Computed values

An O atom (bonded to 2 In, 1 Ga and 1 Zn; 3.87 Å from the defect) at an O vacancy holding one H (charge +1; as H on metal; the missing O was bonded to 1 In, 1 Ga and 1 Zn; nearest metals In at 1.9 Å, Ga at 2.3 Å, Zn at 2.4 Å, In at 2.8 Å and In at 3.4 Å) in amorphous InGaZnO$_4$ was studied in r²SCAN (remark: such values missed their lab check; a learned potential made the glass), where its ¹⁷O QCC (C_Q) equals -2.30 MHz and its quadrupolar asymmetry equals 0.53.